DFT results

Q: What does ωB97X-D3(BJ) give for gaseous Rh(CO)⁻ (singlet, anion of: carbonylrhodium)?
A: The charge on the Rh atom from Hirshfeld population analysis (HPA) is -0.53 e and the charge on the carbonyl ligand from Hirshfeld population analysis is -0.47 e.

Q: What does ωB97X-D3(BJ) give for gaseous RhI2 (name: rhodium diiodide) (remark: a ground state's spin is unsure)?
A: The charge on the Rh atom from Hirshfeld population analysis (HPA) is 0.36 e, the Hirshfeld partial charge on each iodine atom is -0.18 e, the Hirshfeld spin population on the Rh atom is 2.31 and the Hirshfeld spin population per I atom is 0.34.

Task: estimate the ωB97X-D3(BJ) result for gaseous RhO2⁻ (singlet, anion of: rhodium dioxide).
Answer: charge on the Rh atom from Hirshfeld population analysis (HPA) -0.01 e and Hirshfeld partial charge on each oxygen atom -0.49 e

Q: What does ωB97X-D3(BJ) give for gaseous Rh(OMe)3 (name: trimethoxorhodium)?
A: The charge on the Rh atom from Hirshfeld population analysis (HPA) is 0.53 e and the Hirshfeld charge per OMe ligand is -0.18 e.

Q: What does ωB97X-D3(BJ) give for gaseous Rh(C5Me5)(C2H4) (name: (ethylene)(pentamethylcyclopentadienyl)rhodium)?
A: The charge on the Rh atom from Hirshfeld population analysis (HPA) is 0.29 e, the Hirshfeld charge on the pentamethylcyclopentadienyl ligand is -0.04 e and the Hirshfeld charge of the ethene ligand is -0.26 e.

Q: What does ωB97X-D3(BJ) give for gaseous Rh(PF3)2⁺ (singlet, cation of: bis(trifluorophosphine)rhodium)?
A: The charge on the Rh atom from Hirshfeld population analysis (HPA) is 0.37 e and the Hirshfeld charge on each trifluorophosphine ligand is 0.31 e.

Q: What does ωB97X-D3(BJ) give for gaseous Rh(cod) (name: (1,5-cyclooctadiene)rhodium)?
A: The charge on the Rh atom from Hirshfeld population analysis (HPA) is 0.22 e, the Hirshfeld charge on the 1,5-cyclooctadiene ligand is -0.22 e, the Hirshfeld spin population on the Rh atom is 0.86 and the Hirshfeld spin population on the 1,5-cyclooctadiene ligand is 0.14.

Q: What does ωB97X-D3(BJ) give for gaseous RhCl2 (name: rhodium dichloride)?
A: The charge on the Rh atom from Hirshfeld population analysis (HPA) is 0.49 e, the Hirshfeld partial charge on each chlorine atom is -0.24 e, the Hirshfeld spin population on the Rh atom is 2.40 and the Hirshfeld spin population per Cl atom is 0.30.

Task: estimate the ωB97X-D3(BJ) result for gaseous Rh(acac)(CO)⁺ (doublet, cation of: (acetylacetonato)(carbonyl)rhodium).
Answer: charge on the Rh atom from Hirshfeld population analysis (HPA) 0.68 e, Hirshfeld charge on the acac ligand 0.14 e, charge on the carbonyl ligand from Hirshfeld population analysis 0.18 e, Hirshfeld spin population on the Rh atom 0.97, Hirshfeld spin population on the acetylacetonato ligand 0.02 and carbonyl ligand Hirshfeld spin population 0.00

Task: estimate the ωB97X-D3(BJ) result for gaseous RhMe(CO)3⁺ (doublet, cation of: tricarbonyl(methyl)rhodium).
Answer: charge on the Rh atom from Hirshfeld population analysis (HPA) 0.51 e, methyl ligand charge (Hirshfeld) -0.03 e, Hirshfeld q_min(CO ligand) 0.15 e, highest sum of the C and O Hirshfeld charges within one carbonyl ligand 0.18 e, Hirshfeld spin population on the Rh atom 0.95 and methyl Hirshfeld spin population 0.02

Task: estimate the ωB97X-D3(BJ) result for gaseous Rh(CNMe)⁺ (triplet, cation of: (methyl isocyanide)rhodium).
Answer: charge on the Rh atom from Hirshfeld population analysis (HPA) 0.69 e, Hirshfeld charge on the methyl isocyanide ligand 0.31 e, Hirshfeld spin population on the Rh atom 1.94 and Hirshfeld spin population on the methyl isocyanide ligand 0.06

Task: estimate the ωB97X-D3(BJ) result for gaseous Rh(EtCp) (name: (ethylcyclopentadienyl)rhodium).
Answer: charge on the Rh atom from Hirshfeld population analysis (HPA) 0.23 e, Hirshfeld partial charge on the C5H4Et ligand -0.23 e, Hirshfeld spin population on the Rh atom 1.58 and Hirshfeld spin population on the ethylcyclopentadienyl ligand 0.42